{"compound": "gaseous GaCp3", "system": "name: tris(cyclopentadienyl)gallium", "method": "binary-encounter-Bethe (BEB) theory on Hartree-Fock orbitals with an ωB97M-V threshold", "remark": "not checked against measurements", "kiz (Maxwellian, Te = 2 eV) [m³/s]": 1.8e-15, "kiz (Maxwellian, Te = 3 eV) [m³/s]": 1.1e-14, "kiz (Maxwellian, Te = 5 eV) [m³/s]": 5.8e-14, "kiz (Maxwellian, Te = 10 eV) [m³/s]": 2.6e-13}